Computed values

compound; system; functional; remark; result
indium zinc oxide (amorphous, 1 In per 2 Zn); "O atom (bonded to 1 In and 3 Zn; 2.98 Å from the defect) at an O vacancy holding one H (charge +1; as H on metal; the missing O was bonded to 2 In and 2 Zn; nearest metals Zn at 2.0 Å, In at 2.1 Å, Zn at 2.1 Å, In at 2.5 Å and Zn at 2.9 Å)"; HSE06 on r²SCAN geometries; "such values missed their lab check; a learned potential made the glass"; nuclear quadrupole coupling constant C_Q of ¹⁷O 3.56 MHz
amorphous Ga2O3; O atom (bonded to 3 Ga at 1.80 to 2.10 Å), pristine, quenched model 6; r²SCAN with semicore states; "such values missed their lab check; a learned potential made the glass"; nuclear quadrupole coupling constant C_Q of ¹⁷O 4.96 MHz
reaction MoO2Br2* + SiI3* → MoO2Br* + SiBrI3* on Si-terminated hexagonal MoSi2(10-11); -; harmonic transition-state theory on rev-vdW-DF2; "this method missed its lab check on barriers; the surface itself rearranges; an adsorbate has partly split; close to its periodic image, so may depend on the cell's size; further bonds break past the saddle"; "log₁₀(k1/s⁻¹), forward step, per site with θ = 1 for each adsorbed reactant, T = 200 °C -1.3; log₁₀(k1/s⁻¹), forward step, per site with θ = 1 for each adsorbed reactant, T = 300 °C 1.1; log₁₀(k1/s⁻¹), forward step, per site with θ = 1 for each adsorbed reactant, T = 400 °C 2.7"
amorphous In-Ga-Zn oxide (In:Ga:Zn = 4:2:3); "Zn atom (bonded to 5 O; to 4 O without the defect; 3.79 Å from the defect) at an O vacancy with one H 2.7 Å away (charge -1; as H on metal; the missing O was bonded to 1 In, 1 Ga and 1 Zn; the metals nearest to the vacant site are Zn at 1.8 Å, In at 1.8 Å, In at 2.8 Å, In at 2.9 Å and Ga at 3.1 Å)"; HSE06 on r²SCAN geometries; "such values missed their lab check; a learned potential made the glass; metals trap two of the electrons, and in HSE06 such forms are almost never as stable as charge +1"; nuclear quadrupole coupling constant C_Q of ⁶⁷Zn 13.9 MHz
In on Si's site with added H near the interface of pseudomorphic Si0.75Ge0.25 on Si(001); in the Si0.75Ge0.25, 3.4 Å away from interface 1; HSE06; "one site in one model; not checked against measurements"; "energy required to remove the H atom to a free neutral atom at fixed defect charge 0 2.22 eV; hydrogen binding energy referenced to the free atom (Fermi energy at the Si0.75Ge0.25 valence-band maximum, positive if favourable) 2.18 eV; energy gain on capture of a neutral H atom from vacuum (Fermi level at the centre of the Si0.75Ge0.25 gap, positive if exothermic) 1.73 eV; energy released on binding a free H atom with the Fermi level at the bottom of the Si0.75Ge0.25 conduction band 1.27 eV"
wurtzite GaN; iron-sulfur pair (Fe_{Ga}–S_{N}), charge +1, spin 5/2, about C3v symmetry, nucleus: Ga with 4 N at 1.94 to 1.98 Å, 4.77 Å from the atom with the most spin; PBEsol on HSE06 geometries; -; "⁶⁹Ga nuclear quadrupole coupling eQV_zz/h 7.51 MHz; local spin population from Voronoi analysis 0.006 electrons"
Al(C2H5)2F···Zn(C2H5)F product complex formed by gas-phase ligand exchange between Al(C2H5)F2 and Zn(C2H5)2; spin-zero state; PBE0-D3(BJ)//ωB97X-D3(BJ); not checked against measurements; enthalpy minus the summed enthalpies of the isolated reactants, all at 298 K -93.6 kJ mol⁻¹
reaction Ru(CH2CHCH2)2(cod)* → Ru(CH2CHCH2)(CH2CCH2)(cod)* + H* on Ru(0001) precovered with 7.5 CO per nm²; 1.59 nm² cell, cod: 1,5-cyclooctadiene; rev-vdW-DF2; this method missed its lab check on clean surfaces' barriers; ETS − EIS, with the adsorbed reactant as initial state 0.49 eV